Computed values

Formula  Space group  Functional  Remark  Specific surface energy [J m⁻²]
Gd1 Pb11 Sb1 Te17(121) slab  P1, No. 1  r2SCAN+rVV10  perhaps lowered by a distortion  0.42